## HfCl4 + HN(CH3)2 → Hf(N(CH3)2)Cl3 + HCl (protonolysis, gas phase)
transition-state theory with Eckart tunneling on CCSD(T)//ωB97X-D3(BJ) results
remark: the same calculation in ωB97M-V missed its lab check on rates; its basis overbinds saddles with such heavy atoms, so the barrier is probably too low
log10 of the rate constant in cm³ molecule⁻¹ s⁻¹ (100 °C, high-pressure limit): -21.1
log10 of the rate constant in cm³ molecule⁻¹ s⁻¹ (200 °C, high-pressure limit): -19.5
log10 of the rate constant in cm³ molecule⁻¹ s⁻¹ (300 °C, high-pressure limit): -18.5
log10 of the rate constant in cm³ molecule⁻¹ s⁻¹ (400 °C, high-pressure limit): -17.7

## reaction of WH(O)F3 with H2 to form WH2(O)F2 and HF in the gas phase
transition-state theory with Eckart tunneling on ωB97M-V//ωB97X-D3(BJ) (ωB97X-V for some structures) results
remark: this method missed its lab check on rates
log10 of the rate constant in cm³ molecule⁻¹ s⁻¹ (100 °C, high-pressure limit): -33.5
log10 of the rate constant in cm³ molecule⁻¹ s⁻¹ (200 °C, high-pressure limit): -29.0
log10 of the rate constant in cm³ molecule⁻¹ s⁻¹ (300 °C, high-pressure limit): -26.0
log10 of the rate constant in cm³ molecule⁻¹ s⁻¹ (400 °C, high-pressure limit): -23.9

## gas-phase oxygen transfer Ir(Me-amd)(CO) + N2O → IrO(Me-amd)(CO) + N2, Me-amd: N,N'-dimethylacetamidinate
transition-state theory with Eckart tunneling on PBE0-D3(BJ)//ωB97X-D3(BJ) results
remark: the same calculation in ωB97M-V missed its lab check on rates; needs a change of spin, so may be far slower; strong spin-orbit coupling is left out; a far lower saddle may exist
log10 of the rate constant in cm³ molecule⁻¹ s⁻¹ (100 °C, singlet path, high-pressure limit): -15.4
log10 of the rate constant in cm³ molecule⁻¹ s⁻¹ (200 °C, singlet path, high-pressure limit): -15.2
log10 of the rate constant in cm³ molecule⁻¹ s⁻¹ (300 °C, singlet path, high-pressure limit): -15.0
log10 of the rate constant in cm³ molecule⁻¹ s⁻¹ (400 °C, singlet path, high-pressure limit): -14.9

## gas-phase ligand-exchange reaction HfF4 + SiCl4 → HfClF3 + SiCl3F
transition-state theory with Eckart tunneling on ωB97M-V//ωB97X-D3(BJ) results
remark: not checked against measurements; part of the path wasn't followed, so the barrier may be higher
log10 of the rate constant in cm³ molecule⁻¹ s⁻¹ (100 °C, high-pressure limit): -20.6
log10 of the rate constant in cm³ molecule⁻¹ s⁻¹ (200 °C, high-pressure limit): -19.3
log10 of the rate constant in cm³ molecule⁻¹ s⁻¹ (300 °C, high-pressure limit): -18.5
log10 of the rate constant in cm³ molecule⁻¹ s⁻¹ (400 °C, high-pressure limit): -17.8

## the gas-phase abstraction Nb(CH3O)5 + O → Nb(CH3O)4(HCHO) + OH
transition-state theory with Eckart tunneling on PBE0-D3(BJ)//ωB97X-D3(BJ) results
remark: not checked against measurements; overstated, as the saddle lies below the reactants
log10 of the rate constant in cm³ molecule⁻¹ s⁻¹ (100 °C, high-pressure limit): -9.3
log10 of the rate constant in cm³ molecule⁻¹ s⁻¹ (200 °C, high-pressure limit): -9.4
log10 of the rate constant in cm³ molecule⁻¹ s⁻¹ (300 °C, high-pressure limit): -9.7
log10 of the rate constant in cm³ molecule⁻¹ s⁻¹ (400 °C, high-pressure limit): -10.1

## reaction of MoClF3 with HF to form MoF4 and HCl in the gas phase
transition-state theory with Eckart tunneling on ωB97M-V//ωB97X-D3(BJ) results
remark: this method missed its lab check on rates
log10 of the rate constant in cm³ molecule⁻¹ s⁻¹ (100 °C, high-pressure limit): -17.9
log10 of the rate constant in cm³ molecule⁻¹ s⁻¹ (200 °C, high-pressure limit): -16.8
log10 of the rate constant in cm³ molecule⁻¹ s⁻¹ (300 °C, high-pressure limit): -16.1
log10 of the rate constant in cm³ molecule⁻¹ s⁻¹ (400 °C, high-pressure limit): -15.6

## gas-phase oxidative addition WCp2 + Cl2 → WCp2Cl2
transition-state theory with Eckart tunneling on ωB97M-V//ωB97X-D3(BJ) results
remark: this method missed its lab check on rates; needs a change of spin, so may be far slower; overstated, as the saddle lies below the reactants; may be far slower at low pressure; strong spin-orbit coupling is left out
log10 of the rate constant in cm³ molecule⁻¹ s⁻¹ (100 °C, triplet path, high-pressure limit): -11.3
log10 of the rate constant in cm³ molecule⁻¹ s⁻¹ (200 °C, triplet path, high-pressure limit): -11.5
log10 of the rate constant in cm³ molecule⁻¹ s⁻¹ (300 °C, triplet path, high-pressure limit): -11.7
log10 of the rate constant in cm³ molecule⁻¹ s⁻¹ (400 °C, triplet path, high-pressure limit): -11.8

## gas-phase protolysis Pt(MeCp)(CH3)2(NH2) + NH3 → Pt(MeCp)(CH3)(NH2)2 + CH4
transition-state theory with Eckart tunneling on r2SCAN-D4//ωB97X-D3(BJ) results
remark: the same calculation in ωB97M-V missed its lab check on rates
log10 of the rate constant in cm³ molecule⁻¹ s⁻¹ (100 °C, high-pressure limit): -35.1
log10 of the rate constant in cm³ molecule⁻¹ s⁻¹ (200 °C, high-pressure limit): -30.8
log10 of the rate constant in cm³ molecule⁻¹ s⁻¹ (300 °C, high-pressure limit): -27.8
log10 of the rate constant in cm³ molecule⁻¹ s⁻¹ (400 °C, high-pressure limit): -25.6

## gas-phase ligand transfer Ti(N(CH3)2)4 + SiH(CH3)3 -> TiH(N(CH3)2)3 + Si(CH3)3(N(CH3)2)
transition-state theory with Eckart tunneling on r2SCAN-D4//ωB97X-D3(BJ) results
remark: not checked against measurements; a lower saddle may exist
log10 of the rate constant in cm³ molecule⁻¹ s⁻¹ (100 °C, high-pressure limit): -27.6
log10 of the rate constant in cm³ molecule⁻¹ s⁻¹ (200 °C, high-pressure limit): -25.3
log10 of the rate constant in cm³ molecule⁻¹ s⁻¹ (300 °C, high-pressure limit): -23.8
log10 of the rate constant in cm³ molecule⁻¹ s⁻¹ (400 °C, high-pressure limit): -22.7

## reaction of SiBr4 with HN(CH3)2 to form SiBr3N(CH3)2 and HBr in the gas phase
transition-state theory with Eckart tunneling on PBE0-D3(BJ)//ωB97X-D3(BJ) results
remark: the same calculation in ωB97M-V missed its lab check on rates
log10 of the rate constant in cm³ molecule⁻¹ s⁻¹ (100 °C, high-pressure limit): -16.8
log10 of the rate constant in cm³ molecule⁻¹ s⁻¹ (200 °C, high-pressure limit): -16.4
log10 of the rate constant in cm³ molecule⁻¹ s⁻¹ (300 °C, high-pressure limit): -16.1
log10 of the rate constant in cm³ molecule⁻¹ s⁻¹ (400 °C, high-pressure limit): -15.9

## gas-phase protolysis SiH(CH3)2(N(CH3)2) + H2 → SiH2(CH3)(N(CH3)2) + CH4
transition-state theory with Eckart tunneling on PW6B95-D3(BJ)//ωB97X-D3(BJ) results
remark: the same calculation in ωB97M-V missed its lab check on rates
log10 of the rate constant in cm³ molecule⁻¹ s⁻¹ (100 °C, high-pressure limit): -49.0
log10 of the rate constant in cm³ molecule⁻¹ s⁻¹ (200 °C, high-pressure limit): -41.5
log10 of the rate constant in cm³ molecule⁻¹ s⁻¹ (300 °C, high-pressure limit): -36.5
log10 of the rate constant in cm³ molecule⁻¹ s⁻¹ (400 °C, high-pressure limit): -33.0

## gas-phase ligand exchange Rh(EtCp)(chd) + Al(CH3)3 → Rh(CH3)(chd) + Al(EtCp)(CH3)2, chd: 1,3-cyclohexadiene
transition-state theory with Eckart tunneling on r2SCAN-D4//ωB97X-D3(BJ) results
remark: not checked against measurements; in ωB97M-V at 300 °C it's limited by the products' separation, so only an upper bound
log10 of the rate constant in cm³ molecule⁻¹ s⁻¹ (100 °C, high-pressure limit): -33.6
log10 of the rate constant in cm³ molecule⁻¹ s⁻¹ (200 °C, high-pressure limit): -28.1
log10 of the rate constant in cm³ molecule⁻¹ s⁻¹ (300 °C, high-pressure limit): -24.6
log10 of the rate constant in cm³ molecule⁻¹ s⁻¹ (400 °C, high-pressure limit): -22.0